Computed values

| Formula | System | Functional | Remark | Result |
|---|---|---|---|---|
| one He atom on free-standing monolayer 1H-MoSe2 with one Se vacancy in the upper face | at the transition state for passing through | HSE06-D3(BJ) on r²SCAN+rVV10 geometries | - | magnitude of the strongest oppositely oriented atomic moment, PAW-sphere integration 0.64 μ_B; largest absolute atomic moment inside the PAW augmentation sphere 0.85 μ_B; calculated band gap at Γ for a periodic sheet of 80 atoms 1.05 eV |
| one O2 molecule on free-standing graphene with a six-atom hole (one ring) | dissociated and chemisorbed | RPBE-D3(0) on r²SCAN+rVV10 geometries | one such state, which may not be the lowest | magnitude of the strongest oppositely oriented atomic moment, PAW-sphere integration 0.50 μ_B; largest absolute atomic moment inside the PAW augmentation sphere 0.50 μ_B |